First-principles data

Co3(BO3)(PO4) in Cm was studied in r2SCAN+U, where its net spin moment equals 0.0 μ_B/atom.

CuB2S4O16 in P-1, #2 was studied in DFT-r2SCAN, where its net spin moment equals 0.0 μ_B/atom.

Within r2SCAN+rVV10, K3Cr2UTe6 in C2/m, #12 is found to have a net spin moment of 0.8 μ_B/atom.

Within DFT-r2SCAN, TlNpSbO6 in Imma, #74 is found to have a net spin moment of 0.0 μ_B/atom.

Within r2SCAN+rVV10, BaUTe4 in C2/m, #12 is found to have a net spin moment of 0.4 μ_B/atom.

Within DFT-r2SCAN, YTiFe4 in F-43m, #216 is found to have a net spin moment of 1.2 μ_B/atom.

Na2Co(CO3)2 in P-1 was studied in r2SCAN+U, where its net spin moment equals 0.0 μ_B/atom.

Within DFT-r2SCAN, ScZr2Ga2 in P4/mbm, #127 is found to have a net spin moment of 0.2 μ_B/atom.

Within r2SCAN+U+rVV10, K3InV2Cl9 in P-3m1, #164 is found to have a net spin moment of 0.0 μ_B/atom.

Pb2Cu(PO4)2 in C2/m, #12 was studied in DFT-r2SCAN, where its net spin moment equals 0.0 μ_B/atom.

Within DFT-r2SCAN, Gd5Pb3 in P63/mcm, #193 is found to have a net spin moment of 4.8 μ_B/atom.

RbCeCuBr6 in P-1, #2 was studied in r2SCAN+rVV10, where its net spin moment equals 0.0 μ_B/atom.

AgI2Cl4 in Imm2, #44 was studied in r2SCAN+rVV10, where its net spin moment equals 0.0 μ_B/atom.

Zn2Ta2VO8 in C2/c was studied in r2SCAN+U, where its net spin moment equals 0.0 μ_B/atom.

Within r2SCAN+rVV10, Ca2EuAsCl3 in P4/mmm, #123 is found to have a net spin moment of 1.0 μ_B/atom.

Within r2SCAN+rVV10, CsCuIBr6 in P1, #1 is found to have a net spin moment of 0.0 μ_B/atom.

Sr2RhHfO6 in C2/m, #12 was studied in DFT-r2SCAN, where its net spin moment equals 0.1 μ_B/atom.

TlPbMnCl5 in C2/c, #15 was studied in r2SCAN+U+rVV10, where its net spin moment equals 0.0 μ_B/atom.

Within DFT-r2SCAN, tetragonal LiYbF4 is found to have a net spin moment of 0.2 μ_B/atom.

Rb4Y3PuTe8 in R-3m, #166 was studied in r2SCAN+rVV10, where its net spin moment equals 0.0 μ_B/atom.

Within DFT-r2SCAN, Sr3RhTi2O9 in P4/mmm is found to have a net spin moment of 0.1 μ_B/atom.

Within r2SCAN+rVV10, C2H3MnN9O in P21/c, #14 is found to have a net spin moment of 0.0 μ_B/atom.

Within DFT-r2SCAN, ZrVPd6 in P4/mmm is found to have a net spin moment of 0.2 μ_B/atom.

Within DFT-r2SCAN, RbNaCu2F6 in P4/mmm, #123 is found to have a net spin moment of 0.2 μ_B/atom.

Ba2SrCa6 in C2/m, #12 was studied in DFT-r2SCAN, where its net spin moment equals 0.1 μ_B/atom.

Mn9Te8 in P1, #1 was studied in r2SCAN+rVV10, where its net spin moment equals 0.0 μ_B/atom.

Li4Ba2InSb3 in P-4m2 was studied in r2SCAN+rVV10, where its net spin moment equals 0.1 μ_B/atom.

CrPd9Bi2 in P4/mmm was studied in DFT-r2SCAN, where its net spin moment equals 0.0 μ_B/atom.

In the lab, Rh2FeSn (I4/mmm) shows a saturation moment per atom of 0.76 μB (tetragonally distorted Heusler, from low-field study). Within DFT-r2SCAN, Rh2FeSn in I4/mmm is found to have a net spin moment of 1.0 μ_B/atom.

Within r2SCAN+rVV10, RbMnPaSe4 in P21/m is found to have a net spin moment of 0.0 μ_B/atom.

Pt2CoGa in I4/mmm was studied in DFT-r2SCAN, where its net spin moment equals 0.5 μ_B/atom.

Zr8S3 in C2/m, #12 was studied in DFT-r2SCAN, where its net spin moment equals 0.0 μ_B/atom.